Simulation summary

* In2As2AlP5 [R3m]: PBEsol formation enthalpy -0.02 eV per atom
* W3Ta3C2N [P3]: LDA DOS near E_F (about ±0.2 eV) 0.404 states/eV per atom